an isolated Fe adatom on single-layer hexagonal BN was studied in transition-state theory on HSE06//r2SCAN+rVV10 with r2SCAN+rVV10's prefactor (remark: the same calculation in r2SCAN+rVV10 missed its lab check on barriers; it may desorb before it hops), where its rate per path of hopping in the easiest direction (25 °C) equals 1.7e+10 s⁻¹ and its rate per path of hopping in the easiest direction (100 °C) equals 4.2e+10 s⁻¹.
a single Na adatom on clean MgO(100) was studied in transition-state theory on rev-vdW-DF2 with r2SCAN+rVV10's prefactor (remark: the same calculation in r2SCAN+rVV10 missed its lab check on barriers), where its rate per path of hopping in the easiest direction (25 °C) equals 5.7e+10 s⁻¹ and its rate per path of hopping in the easiest direction (100 °C) equals 1.4e+11 s⁻¹.
Within transition-state theory on PBEsol, a single W adatom on Ru(0001) with Ag in a quarter of its top layer (remark: not checked against measurements; the added element's arrangement is assumed) is found to have a rate per path of hopping in the easiest direction (25 °C) of 8.6e-30 s⁻¹, a rate per path of hopping in the easiest direction (100 °C) of 1.9e-21 s⁻¹, a rate per path of hopping in the easiest direction (250 °C) of 6e-12 s⁻¹ and a rate per path of hopping in the easiest direction (400 °C) of 1.1e-06 s⁻¹.
Within transition-state theory on RPBE with r2SCAN+rVV10's prefactor, a single Ti adatom on Cu(110) under 3% of biaxial tension (remark: not checked against measurements; the adatom is metastable, as it's lower once it enters or rearranges the surface; only a scale, as the barrier is under 3 kT) is found to have a rate per path of hopping in the easiest direction (400 °C) of 1.9e+11 s⁻¹.
a single Pt atom adsorbed on Pd(100) was studied in transition-state theory on RPBE with PBEsol's prefactor (remark: the same calculation in r2SCAN+rVV10 missed its lab check on barriers; the slab's magnetism may be an artefact), where its rate per path of hopping in the easiest direction (25 °C) equals 0.00067 s⁻¹, its rate per path of hopping in the easiest direction (100 °C) equals 0.88 s⁻¹, its rate per path of hopping in the easiest direction (250 °C) equals 3200 s⁻¹ and its rate per path of hopping in the easiest direction (400 °C) equals 300000 s⁻¹.
a single N atom adsorbed on Hf(0001) was studied in transition-state theory on PBEsol (remark: the same calculation in r2SCAN+rVV10 missed its lab check on barriers), where its rate per path of hopping in the easiest direction (25 °C) equals 0.00099 s⁻¹, its rate per path of hopping in the easiest direction (100 °C) equals 1.8 s⁻¹, its rate per path of hopping in the easiest direction (250 °C) equals 9900 s⁻¹ and its rate per path of hopping in the easiest direction (400 °C) equals 1.2e+06 s⁻¹.
a single Zn atom adsorbed on Al(111) was studied in transition-state theory on RPBE with r2SCAN+rVV10's prefactor (remark: the same calculation in r2SCAN+rVV10 missed its lab check on barriers; only a scale, as the barrier is under 3 kT), where its rate per path of hopping in the easiest direction (25 °C) equals 2.3e+11 s⁻¹, its rate per path of hopping in the easiest direction (100 °C) equals 3.4e+11 s⁻¹, its rate per path of hopping in the easiest direction (250 °C) equals 5.3e+11 s⁻¹ and its rate per path of hopping in the easiest direction (400 °C) equals 6.7e+11 s⁻¹.
Within transition-state theory on HSE06//r2SCAN+rVV10 with r2SCAN+rVV10's prefactor, a single Cl adatom on clean InP(110) (remark: the same calculation in r2SCAN+rVV10 missed its lab check on barriers) is found to have a rate per path of hopping in the easiest direction (25 °C) of 19000 s⁻¹, a rate per path of hopping in the easiest direction (100 °C) of 750000 s⁻¹, a rate per path of hopping in the easiest direction (250 °C) of 5.1e+07 s⁻¹ and a rate per path of hopping in the easiest direction (400 °C) of 5.2e+08 s⁻¹.
a single Nb adatom on clean NiAl(110) was studied in transition-state theory on RPBE with r2SCAN+rVV10's prefactor (remark: the same calculation in r2SCAN+rVV10 missed its lab check on barriers), where its rate per path of hopping in the easiest direction (25 °C) equals 6200 s⁻¹, its rate per path of hopping in the easiest direction (100 °C) equals 470000 s⁻¹, its rate per path of hopping in the easiest direction (250 °C) equals 6.6e+07 s⁻¹ and its rate per path of hopping in the easiest direction (400 °C) equals 1e+09 s⁻¹.
a single Cr adatom on Rh(111) was studied in transition-state theory on RPBE with PBEsol's prefactor (remark: the same calculation in r2SCAN+rVV10 missed its lab check on barriers; functionals disagree on its spin), where its rate per path of hopping in the easiest direction (25 °C) equals 3.2e+10 s⁻¹ and its rate per path of hopping in the easiest direction (100 °C) equals 7.7e+10 s⁻¹.
Within transition-state theory on RPBE with r2SCAN+rVV10's prefactor, an isolated Au adatom on F-terminated TiN(111) (a full F monolayer in place of the next N layer) (remark: the same calculation in r2SCAN+rVV10 missed its lab check on barriers; the search for paths was incomplete; the adatom is metastable, as it's lower once it enters or rearranges the surface; an idealized termination; only a scale, as the barrier is under 3 kT) is found to have a rate per path of hopping in the easiest direction (25 °C) of 1.2e+12 s⁻¹, a rate per path of hopping in the easiest direction (100 °C) of 1.2e+12 s⁻¹, a rate per path of hopping in the easiest direction (250 °C) of 1.2e+12 s⁻¹ and a rate per path of hopping in the easiest direction (400 °C) of 1.2e+12 s⁻¹.
Within transition-state theory on r2SCAN+rVV10, a single Al atom adsorbed on W(100) (remark: this method missed its lab check on barriers; the slab's magnetism may be an artefact) is found to have a rate per path of hopping in the easiest direction (25 °C) of 9.2e-12 s⁻¹, a rate per path of hopping in the easiest direction (100 °C) of 6e-07 s⁻¹, a rate per path of hopping in the easiest direction (250 °C) of 0.19 s⁻¹ and a rate per path of hopping in the easiest direction (400 °C) of 210 s⁻¹.
a single Ta atom adsorbed on Nb(110) was studied in transition-state theory on RPBE with r2SCAN+rVV10's prefactor (remark: the same calculation in r2SCAN+rVV10 missed its lab check on barriers), where its rate per path of hopping in the easiest direction (25 °C) equals 570000 s⁻¹, its rate per path of hopping in the easiest direction (100 °C) equals 1.1e+07 s⁻¹, its rate per path of hopping in the easiest direction (250 °C) equals 3.2e+08 s⁻¹ and its rate per path of hopping in the easiest direction (400 °C) equals 2.1e+09 s⁻¹.
a single Co adatom on Ir(111) covered by one pseudomorphic Pt layer was studied in transition-state theory on PBEsol with r2SCAN+rVV10's prefactor (remark: not checked against measurements; the added element's arrangement is assumed; only a scale, as the barrier is under 3 kT), where its rate per path of hopping in the easiest direction (400 °C) equals 8.4e+10 s⁻¹.
Within transition-state theory on r2SCAN+rVV10, a single P adatom on clean ZrN(100) (remark: this method missed its lab check on barriers; the program warned about an electronic state) is found to have a rate per path of hopping in the easiest direction (25 °C) of 3.4e-10 s⁻¹, a rate per path of hopping in the easiest direction (100 °C) of 1e-05 s⁻¹, a rate per path of hopping in the easiest direction (250 °C) of 1.4 s⁻¹ and a rate per path of hopping in the easiest direction (400 °C) of 980 s⁻¹.
one Mn adatom on monolayer WS2 stretched biaxially by 1.5% was studied in transition-state theory on rev-vdW-DF2 with r2SCAN+rVV10's prefactor (remark: the same calculation in r2SCAN+rVV10 missed its lab check on barriers; a closer site of lower spin may have been missed; functionals disagree on its spin), where its rate per path of hopping in the easiest direction (25 °C) equals 2.1e+09 s⁻¹, its rate per path of hopping in the easiest direction (100 °C) equals 9.9e+09 s⁻¹, its rate per path of hopping in the easiest direction (250 °C) equals 5.9e+10 s⁻¹ and its rate per path of hopping in the easiest direction (400 °C) equals 1.6e+11 s⁻¹.
a single Mg atom adsorbed on Ta(110) was studied in transition-state theory on r2SCAN+rVV10 (remark: this method missed its lab check on barriers; only a scale, as the barrier is under 3 kT), where its rate per path of hopping in the easiest direction (100 °C) equals 9.2e+10 s⁻¹, its rate per path of hopping in the easiest direction (250 °C) equals 2.1e+11 s⁻¹ and its rate per path of hopping in the easiest direction (400 °C) equals 3.2e+11 s⁻¹.
Within transition-state theory on RPBE with r2SCAN+rVV10's prefactor, a single F atom adsorbed on Ag(110) (remark: the same calculation in r2SCAN+rVV10 missed its lab check on barriers) is found to have a rate per path of hopping in the easiest direction (25 °C) of 2.7e+10 s⁻¹, a rate per path of hopping in the easiest direction (100 °C) of 7.7e+10 s⁻¹ and a rate per path of hopping in the easiest direction (250 °C) of 2.5e+11 s⁻¹.
a single Na adatom on monolayer MoTe2 was studied in transition-state theory on PBEsol with r2SCAN+rVV10's prefactor (remark: the same calculation in r2SCAN+rVV10 missed its lab check on barriers), where its rate per path of hopping in the easiest direction (25 °C) equals 8.5e+10 s⁻¹.
Within transition-state theory on RPBE with rev-vdW-DF2's prefactor, a single P adatom on clean RuAl(110) (remark: the same calculation in r2SCAN+rVV10 missed its lab check on barriers) is found to have a rate per path of hopping in the easiest direction (25 °C) of 6.2e-07 s⁻¹, a rate per path of hopping in the easiest direction (100 °C) of 0.0039 s⁻¹, a rate per path of hopping in the easiest direction (250 °C) of 85 s⁻¹ and a rate per path of hopping in the easiest direction (400 °C) of 22000 s⁻¹.
a single Zn adatom on diamond(111), with one H on each top C atom was studied in transition-state theory on PBEsol (remark: the same calculation in r2SCAN+rVV10 missed its lab check on barriers; a barrier under about 0.01 eV isn't resolved; the prefactor is assumed, and may be tenfold off; only a scale, as the barrier is under 3 kT), where its rate per path of hopping in the easiest direction (25 °C) equals 5.7e+12 s⁻¹, its rate per path of hopping in the easiest direction (100 °C) equals 7.3e+12 s⁻¹, its rate per path of hopping in the easiest direction (250 °C) equals 1e+13 s⁻¹ and its rate per path of hopping in the easiest direction (400 °C) equals 1.4e+13 s⁻¹.
a single Al adatom on bare CoSi2(111), ending in a Si-Co-Si trilayer was studied in transition-state theory on RPBE with r2SCAN+rVV10's prefactor (remark: the same calculation in r2SCAN+rVV10 missed its lab check on barriers), where its rate per path of hopping in the easiest direction (25 °C) equals 0.00020 s⁻¹, its rate per path of hopping in the easiest direction (100 °C) equals 0.45 s⁻¹, its rate per path of hopping in the easiest direction (250 °C) equals 3100 s⁻¹ and its rate per path of hopping in the easiest direction (400 °C) equals 410000 s⁻¹.
an isolated Al atom on a single MoSe2 layer was studied in transition-state theory on HSE06//r2SCAN+rVV10 with r2SCAN+rVV10's prefactor (remark: the same calculation in r2SCAN+rVV10 missed its lab check on barriers), where its rate per path of hopping in the easiest direction (25 °C) equals 4e+08 s⁻¹, its rate per path of hopping in the easiest direction (100 °C) equals 2.8e+09 s⁻¹, its rate per path of hopping in the easiest direction (250 °C) equals 2.6e+10 s⁻¹ and its rate per path of hopping in the easiest direction (400 °C) equals 8.8e+10 s⁻¹.